formula	case	theory	remark	binding energy E$_b$ of the iridium 4f7/2 level with respect to the Fermi energy after calibration to one experimental line [eV]	Ir 4f7/2 binding energy shift relative to the substrate peak [eV]
Ir(111)-(2×2)-O (θ = 1/4, fcc sites)	surface Ir atom (bonded to 9 Ir, and to I of the adsorbate; 1.2 Å below the adsorbate-free surface's top heavy atom; one of 4 alike) beside reacted HfI4 (split into HfI3 (on Ir and O) and I (on Ir)), adsorbed at an areal density of 0.98/nm²	PBEsol ΔSCF on r²SCAN+rVV10 geometries	its lab check passed, but had no case like this; other products may be lower	60.46	-0.35